Simulation summary

1. Ga3Al13 (Amm2, no. 38): r2SCAN ε1 at 633 nm -60, imaginary part of the dielectric function at 633 nm 31
2. Co6ZnAl5 (Cmmm): r2SCAN DOS at the Fermi level 0.20 per eV per atom
3. La5Ni2Al (I4/mcm, no. 140): r2SCAN Ni magnetic moment 0.04 Bohr magnetons
4. CeMoO4Br (Pc, no. 7): r2SCAN+U VB1–VB2 splitting in the spin channel of the VBM 0.00 eV, separation of the valence-band edges of the two spin channels 0.82 eV
5. Ra2Ca2Sb2O (I4/mmm): r2SCAN+rVV10 electron occupation of the 5s subshell per antimony atom 1.8, antimony 5s band centre (filled states only, valence band top at zero) -8.00 eV, electron occupation of the 5p subshell per antimony atom 5.0, antimony 5p band centre (filled states only, valence band top at zero) -1.18 eV, electron occupation of the 2p subshell per oxygen atom 5.4, oxygen 2p band centre (filled states only, valence band top at zero) -3.01 eV
6. K2Zn(SeO3)2 (R-3m): r2SCAN average K Bader charge 0.87 e, average Zn Bader charge 1.40 e, average Se Bader charge 1.98 e, average O Bader charge -1.18 e
7. Ti6AlSb (Amm2, no. 38): r2SCAN Vzz(Al) -0.62 ×10²¹ V/m², (Vxx − Vyy)/Vzz at the Al site 0.44, Al NQCC (absolute value) 2.20 MHz, highest zero-field quadrupole resonance frequency of the Al nuclei 0.637 MHz, Vzz(Sb) 3.32 ×10²¹ V/m², (Vxx − Vyy)/Vzz at the Sb site 0.72
8. YCoO3 (Pnma, no. 62): r2SCAN+U average volume per atom 10.2 A^3/atom
9. V6ZnGa2 (P-1, no. 2): r2SCAN average Bader volume of V 12.7 Å3, average Bader volume of Zn 15.8 Å3, average Bader volume of Ga 16.6 Å3
10. Rb4Nb2OS10 (Pca21): r2SCAN+rVV10 shortest Nb–O distance 1.76 Å, distance between nearest sulfur atoms 2.07 Å, shortest Nb–S distance 2.25 Å, shortest Rb–O distance 2.78 Å, shortest Rb–S distance 3.18 Å
11. TbTmO2(OH)2 (Pm): r2SCAN E_f -2.91 eV/atom
12. C15H14BrNO4 (P1): r2SCAN+rVV10 average Bader volume of C 8.3 Å3, average Bader volume of H 6.4 Å3, average Bader volume of O 16.3 Å3, average Bader volume of N 11.5 Å3, average Bader volume of Br 33.1 Å3
13. Bi2MoO6 (P42/mnm, no. 136): r2SCAN E_f -1.59 eV/atom
14. Ac4IrBr5 (Immm, no. 71): r2SCAN+rVV10 Fermi-level DOS including spin-orbit effects 0.39 per eV per atom
15. Rb2LaPuTe4 (P2/m, no. 10): r2SCAN+rVV10 electron density-of-states effective mass 7.1 m_e, NC (300 K) 4.7e+20 cm^-3, energy separation to the next conduction band of the same spin 0.10 eV, exchange splitting between the conduction band minima of the two spin channels 0.95 eV, effective hole mass 0.52 m_e, mh* (DOS) 0.49 m_e
16. C17H15BrO2S (P-1): r2SCAN+rVV10 electron occupation of the 3p subshell per sulfur atom 2.7, sulfur 3p band centre (filled states only, valence band top at zero) -5.37 eV, electron occupation of the 4p subshell per bromine atom 5.0, bromine 4p band centre (filled states only, valence band top at zero) -2.59 eV